r2SCAN+rVV10 predicts that monoclinic bismuth diselenide (C2/m) has a ρ of 7.27 g/cm³, a decomposition energy ΔE_d (compound minus competing phases) of 16 meV per atom and a crystal binding energy relative to isolated atoms of 2.98 eV atom⁻¹.